optB88-vdW//rev-vdW-DF2 predicts that the reaction NH3* → NH2* + H* on Ru(0001) precovered with 1.9 chd per nm² (1.59 nm² cell, chd: 1,3-cyclohexadiene) (remark: the same calculation in rev-vdW-DF2 missed its lab check on clean surfaces' barriers; the clean surface's cell may differ in width) has a difference in gas-referenced transition-state energy between the covered and clean surfaces (covered − clean) of 0.09 eV.
r²SCAN+rVV10//rev-vdW-DF2 gives the reaction HCl* → Cl* + H* on Al-terminated θ-CuAl2(001) precovered with 9.6 Cl per nm² (supercell area of 1.46 nm²) (remark: the same calculation in rev-vdW-DF2 missed its lab check on clean surfaces' barriers; the layer has a lower arrangement that the search missed; the surface itself rearranges; may include a further rebuilding of the surface; the clean surface's value is doubtful) a difference in gas-referenced transition-state energy between the covered and clean surfaces (covered − clean) of 0.33 eV.
optB88-vdW//rev-vdW-DF2 gives the reaction N2H4* → NH2NH* + H* on Mo(110) precovered with 2.3 (Cp) per nm² (1.75 nm² cell) (remark: the same calculation in rev-vdW-DF2 missed its lab check on clean surfaces' barriers; the barrier may be too high, as the path starts above the reactants' lowest state; the clean surface's cell may differ in width) a difference in gas-referenced transition-state energy between the covered and clean surfaces (covered − clean) of 0.44 eV.
rev-vdW-DF2 gives the reaction Sc(cyclo[C(CH2)CHCHCHCH])* → Sc* + cyclo[C(CH2)CHCHCHCH]* on Al/Sc-terminated Al3Sc(111) precovered with 12.1 N per nm² (supercell area of 1.16 nm²) (remark: this method missed its lab check on clean surfaces' barriers; the layer has a lower arrangement that the search missed; the surface itself rearranges; counts from the reactant's rearranged layer; the top may be too high, as its layer is in a higher form than the reactant's; may include a further rebuilding of the surface) a difference in gas-referenced transition-state energy between the covered and clean surfaces (covered − clean) of -1.39 eV.
r²SCAN+rVV10//rev-vdW-DF2 gives O2* → 2 O* on EtCp-precovered Rh(111) (1.9 EtCp/nm²) (supercell area of 1.57 nm²) (remark: the same calculation in rev-vdW-DF2 missed its lab check on clean surfaces' barriers; the slab's lower magnetic state isn't used; the clean surface's value is doubtful; the clean surface's cell may differ in width) a difference in gas-referenced transition-state energy between the covered and clean surfaces (covered − clean) of -0.30 eV.
RPBE//rev-vdW-DF2 gives the dissociation of Ir(acac)3* into Ir(acac)2* and acac* on Ir(111) with 5.0 preadsorbed O atoms per nm² (1.61 nm² cell, acac: acetylacetonate) (remark: the clean surface was searched harder than the layer; DFT didn't follow the whole path; the clean surface's value is doubtful) a difference in gas-referenced transition-state energy between the covered and clean surfaces (covered − clean) of 0.26 eV.
RPBE//rev-vdW-DF2 gives the reaction TiBr4* → TiBr3* + Br* on Si-terminated C54-TiSi2(111) precovered with 8.8 Br per nm² (1.36 nm² cell) (remark: the layer has a lower arrangement that the search missed; the barrier may be too high, as the path starts above the reactants' lowest state; the surface itself rearranges; the layer rearranges into a higher form than its reference, and a lower one may exist; the search may have missed a lower arrangement of the layer; may include a further rebuilding of the surface; the layer is metastable; DFT didn't follow the whole path; it binds differently on the clean surface) a difference in gas-referenced transition-state energy between the covered and clean surfaces (covered − clean) of 3.43 eV.
rev-vdW-DF2 gives the reaction NiCp2* → Ni(Cp)* + (Cp)* on Ni/Si-terminated NiSi(111) precovered with 1.9 (Cp) per nm² (1.54 nm² cell) (remark: this method missed its lab check on clean surfaces' barriers; DFT didn't follow the whole path; the clean surface's value is doubtful) a difference in gas-referenced transition-state energy between the covered and clean surfaces (covered − clean) of 0.40 eV.
RPBE//rev-vdW-DF2 predicts that the reaction Ni(iPr-amd)2* → Ni(CH3CH(CH2)NC(CH3)NCH(CH3)CH3)(iPr-amd)* + H* on Al/Ni-terminated NiAl(110) precovered with 8.5 H per nm² (1.64 nm² cell, iPr-amd: N,N'-diisopropylacetamidinate) (remark: the clean surface was searched harder than the layer; it binds differently on the clean surface) has a difference in gas-referenced transition-state energy between the covered and clean surfaces (covered − clean) of 0.95 eV.
r²SCAN+rVV10//rev-vdW-DF2 predicts that the elementary step Co(CO)(NO)* → Co(NO)* + CO* on the Co/Si termination of CoSi(100) in the presence of 15.4 preadsorbed Si atoms/nm² (supercell area of 1.17 nm²) (remark: the same calculation in rev-vdW-DF2 missed its lab check on clean surfaces' barriers; the clean surface was searched harder than the layer; the slab's lower magnetic state isn't used) has a difference in gas-referenced transition-state energy between the covered and clean surfaces (covered − clean) of 1.03 eV.